Computed values

formula & symmetry & system & method & remark & result \\
\hline
the aqueous cleavage of the Si-C bond of SiH-CH2 at a corner of the cage Si4(CH2)6, whose other corners bear H (a cluster model of SiC) by acid hydrolysis with H3O⁺ & - & 3 further explicit waters, etchant at 1 mol/L, dissociative path & PBE0-D3(BJ)/SMD//B3LYP-D4 & this method missed its lab check; probably too high, as the hydronium must stay beside the bond & Gibbs energy barrier at 25 °C (largest rise from the reactants or any minimum reached first) 174.5 kJ/mol; log10 of the Eyring rate per bond in s⁻¹ (25 °C, 1 mol/L of etchant) -17.8 \\
amorphous In-Ga-Zn oxide (In:Ga:Zn = 3:2:1) & - & In atom (with a share of the trapped electrons; neighbours O at 2.15, 2.31, 2.32, 2.51, 2.55 and 2.65 Å; nearest metal In at 2.95 Å; 2.65 Å from the defect) at interstitial H (charge -1; as a hydroxyl; nearest metals Ga at 2.4 Å, Ga at 2.5 Å, Zn at 2.5 Å, In at 2.7 Å and In at 2.7 Å) & HSE06 ΔSCF on r2SCAN geometries & not checked against measurements; a learned potential made the glass; it may ionize in a larger cell; metals trap two of the electrons, and in HSE06 such forms are almost never as stable as charge +1; without the cell's charged background, about 0.2 eV higher per unit of positive charge & core-level In 3d binding-energy shift (relative to its element's mean in the defect-free film) -0.57 eV \\
dissociation of adsorbed AlCl3 into adsorbed AlCl2 and Cl on AlCl-precovered Ir(111) (4.8 AlCl per nm²) & - & A = 1.03 nm² & harmonic transition-state theory on rev-vdW-DF2 & this method missed its lab check on clean surfaces' barriers; an adsorbed state may be short-lived & log10 of the forward rate constant in s⁻¹ (200 °C) 9.3; log10 of the forward rate constant in s⁻¹ (300 °C) 9.9; log10 of the forward rate constant in s⁻¹ (400 °C) 10.4 \\
SnF4 (001) & - & reaction Sn* + 4 F* + 4 CH3COOH(g) → Sn vacancy + Sn(CH3COO)4(g) + 4 HF(g) at a top Sn atom (originally bonded to 6 F), cell area 1.65 nm² & ωB97M-V//r2SCAN+rVV10 & r2SCAN+rVV10 missed its lab check on which materials etch & overall reaction energy per atom removed 3.70 eV \\
amorphous InGaO_x (In/Ga = 1/5) & - & mean spectrum of 64 random O atoms, undefected, smeared by 1 eV, with the energy correction that puts the ZnO peak at its measured position & r2SCAN with half a core hole & not checked against measurements; a learned potential made the glass & peak cross-section of the O K-edge absorption (1st of 2 peaks) 1.02 Mb; peak cross-section of the O K-edge absorption (2nd of 2 peaks) 0.92 Mb \\
layer of atomic N on the Al-terminated γ-TiAl(110) surface & - & indices of the four-atom cell, 4.4 N atoms/nm² & rev-vdW-DF2 & this method missed its lab check on pure metals & mean adsorption energy per N atom (N taken from gaseous NH3 minus 3/2 H2, negative if exothermic) -0.91 eV \\
HfSiO4 & I41/amd & Al on Si's site next to Al on Si's site, charge -1, spin 1/2, about Cs symmetry, nucleus: Hf with 8 O at 2.09 to 2.33 Å, 2.33 Å from the atom with the most spin & r2SCAN on HSE06 geometries & this charge is never the stable one; the isotropic part lacks core polarization & isotropic ¹⁷⁷Hf hyperfine coupling a -9.41 MHz; axial ¹⁷⁷Hf hyperfine coupling b (A∥ = a + 2b) -0.46 MHz \\
reaction of adsorbed Hf(NH)Br3 to give adsorbed Hf(HBr)NBr2 on a slab of HfN(100) terminated by Hf/N & - & - & rev-vdW-DF2 & - & N-H distance in the transition state (breaking bond) 3.19 Å; Br-H distance in the transition state (forming bond) 1.44 Å; magnitude of the transition state's imaginary frequency (rigid slab) 150 cm-1; net Bader charge on the adsorbate in the transition state -0.89 e; zero-point correction to the forward barrier -0.10 eV \\